At the rev-vdW-DF2//r2SCAN+rVV10 level, the reaction [C2H3O2]* + HfCp2Me2 → Me* + [C2H3O2]Hf(C5H5)2Me (HfCp2Me2 = bis(cyclopentadienyl)dimethylhafnium) at a full inhibitor layer of acetic acid (bound by AcOH + OH* → C2H3O2* + H2O; 3.4 per nm²) on amorphous SiO2 surface with an OH density of 4.1 nm⁻² (supercell area of 1.45 nm²) (remark: not checked against measurements; a higher saddle may lie on the way; an unconfirmed saddle; one patch of a glass that a learned potential made; the slab has a lower form) shows a transition-state energy (relative to the separated reactants) of 0.33 eV and an activation barrier (from the adsorbed state) of 1.03 eV.